First-principles data

gaseous PdH(acac), name: (acetylacetonato)hydridopalladium
functional: binary-encounter-Bethe (BEB) theory on Hartree-Fock orbitals with an ωB97M-V threshold
remark: not checked against measurements; Hartree-Fock's electronic state may differ from DFT's
electron-impact total ionization cross section (TICS) at 70 eV: 18.8 Å²
electron-impact total ionization cross section (TICS) at 100 eV: 18.9 Å²
electron-impact total ionization cross section (TICS) at 200 eV: 15.7 Å²
electron-impact total ionization cross section (TICS) at 500 eV: 9.60 Å²
electron-impact total ionization cross section (TICS) at 1000 eV: 5.92 Å²

gaseous BFCl, name: chlorofluoroboron
functional: binary-encounter-Bethe (BEB) theory on Hartree-Fock orbitals with an ωB97M-V threshold
remark: not checked against measurements
electron-impact total ionization cross section (TICS) at 70 eV: 5.49 Å²
electron-impact total ionization cross section (TICS) at 100 eV: 5.47 Å²
electron-impact total ionization cross section (TICS) at 200 eV: 4.49 Å²
electron-impact total ionization cross section (TICS) at 500 eV: 2.72 Å²
electron-impact total ionization cross section (TICS) at 1000 eV: 1.67 Å²

gaseous MnCl(CO)3, name: tricarbonylchloromanganese
functional: binary-encounter-Bethe (BEB) theory on Hartree-Fock orbitals with an ωB97M-V threshold
remark: not checked against measurements; its ionization threshold is unsure; Hartree-Fock's electronic state may differ from DFT's
electron-impact total ionization cross section (TICS) at 70 eV: 12.5 Å²
electron-impact total ionization cross section (TICS) at 100 eV: 13.0 Å²
electron-impact total ionization cross section (TICS) at 200 eV: 11.4 Å²
electron-impact total ionization cross section (TICS) at 500 eV: 7.26 Å²
electron-impact total ionization cross section (TICS) at 1000 eV: 4.56 Å²

gaseous Se(vinyl)Cl, name: chloro(vinyl)selenium
functional: binary-encounter-Bethe (BEB) theory on Hartree-Fock orbitals with an ωB97M-V threshold
remark: not checked against measurements
electron-impact total ionization cross section (TICS) at 70 eV: 11.8 Å²
electron-impact total ionization cross section (TICS) at 100 eV: 11.2 Å²
electron-impact total ionization cross section (TICS) at 200 eV: 8.62 Å²
electron-impact total ionization cross section (TICS) at 500 eV: 4.92 Å²
electron-impact total ionization cross section (TICS) at 1000 eV: 2.95 Å²

gaseous Sr(OH)2, name: dihydroxostrontium
functional: binary-encounter-Bethe (BEB) theory on Hartree-Fock orbitals with an ωB97M-V threshold
remark: not checked against measurements
electron-impact total ionization cross section (TICS) at 70 eV: 7.80 Å²
electron-impact total ionization cross section (TICS) at 100 eV: 7.63 Å²
electron-impact total ionization cross section (TICS) at 200 eV: 6.16 Å²
electron-impact total ionization cross section (TICS) at 500 eV: 3.68 Å²
electron-impact total ionization cross section (TICS) at 1000 eV: 2.24 Å²

gaseous In(NCO)2, name: bis(isocyanato)indium
functional: binary-encounter-Bethe (BEB) theory on Hartree-Fock orbitals with an ωB97M-V threshold
remark: not checked against measurements
electron-impact total ionization cross section (TICS) at 70 eV: 11.2 Å²
electron-impact total ionization cross section (TICS) at 100 eV: 11.5 Å²
electron-impact total ionization cross section (TICS) at 200 eV: 9.96 Å²
electron-impact total ionization cross section (TICS) at 500 eV: 6.31 Å²
electron-impact total ionization cross section (TICS) at 1000 eV: 3.96 Å²

gaseous Ni(CO)4, name: tetracarbonylnickel
functional: binary-encounter-Bethe (BEB) theory on Hartree-Fock orbitals with an ωB97M-V threshold
remark: not checked against measurements; its ionization threshold is unsure; Hartree-Fock's electronic state may differ from DFT's
electron-impact total ionization cross section (TICS) at 70 eV: 12.6 Å²
electron-impact total ionization cross section (TICS) at 100 eV: 13.3 Å²
electron-impact total ionization cross section (TICS) at 200 eV: 12.2 Å²
electron-impact total ionization cross section (TICS) at 500 eV: 8.15 Å²
electron-impact total ionization cross section (TICS) at 1000 eV: 5.24 Å²

gaseous ZnEt(NHMe), name: ethyl(methylamido)zinc
functional: binary-encounter-Bethe (BEB) theory on Hartree-Fock orbitals with an ωB97M-V threshold
remark: not checked against measurements
electron-impact total ionization cross section (TICS) at 70 eV: 13.9 Å²
electron-impact total ionization cross section (TICS) at 100 eV: 13.7 Å²
electron-impact total ionization cross section (TICS) at 200 eV: 11.2 Å²
electron-impact total ionization cross section (TICS) at 500 eV: 6.88 Å²
electron-impact total ionization cross section (TICS) at 1000 eV: 4.29 Å²

gaseous BCl2(Me-amd), name: dichloro(N,N'-dimethylacetamidinato)borane
functional: binary-encounter-Bethe (BEB) theory on Hartree-Fock orbitals with an ωB97M-V threshold
remark: not checked against measurements
electron-impact total ionization cross section (TICS) at 70 eV: 21.3 Å²
electron-impact total ionization cross section (TICS) at 100 eV: 20.8 Å²
electron-impact total ionization cross section (TICS) at 200 eV: 16.5 Å²
electron-impact total ionization cross section (TICS) at 500 eV: 9.69 Å²
electron-impact total ionization cross section (TICS) at 1000 eV: 5.87 Å²

gaseous InMe2(nBu), name: butyldimethylindium
functional: binary-encounter-Bethe (BEB) theory on Hartree-Fock orbitals with an ωB97M-V threshold
remark: not checked against measurements
electron-impact total ionization cross section (TICS) at 70 eV: 21.0 Å²
electron-impact total ionization cross section (TICS) at 100 eV: 20.5 Å²
electron-impact total ionization cross section (TICS) at 200 eV: 16.3 Å²
electron-impact total ionization cross section (TICS) at 500 eV: 9.67 Å²
electron-impact total ionization cross section (TICS) at 1000 eV: 5.90 Å²

gaseous OsS3, name: osmium trisulfide
functional: binary-encounter-Bethe (BEB) theory on Hartree-Fock orbitals with an ωB97M-V threshold
remark: not checked against measurements; Hartree-Fock's electronic state may differ from DFT's
electron-impact total ionization cross section (TICS) at 70 eV: 14.7 Å²
electron-impact total ionization cross section (TICS) at 100 eV: 13.9 Å²
electron-impact total ionization cross section (TICS) at 200 eV: 10.7 Å²
electron-impact total ionization cross section (TICS) at 500 eV: 6.13 Å²
electron-impact total ionization cross section (TICS) at 1000 eV: 3.68 Å²

gaseous SnH(vinyl), name: hydrido(vinyl)tin
functional: binary-encounter-Bethe (BEB) theory on Hartree-Fock orbitals with an ωB97M-V threshold
remark: not checked against measurements
electron-impact total ionization cross section (TICS) at 70 eV: 9.85 Å²
electron-impact total ionization cross section (TICS) at 100 eV: 9.14 Å²
electron-impact total ionization cross section (TICS) at 200 eV: 6.79 Å²
electron-impact total ionization cross section (TICS) at 500 eV: 3.79 Å²
electron-impact total ionization cross section (TICS) at 1000 eV: 2.25 Å²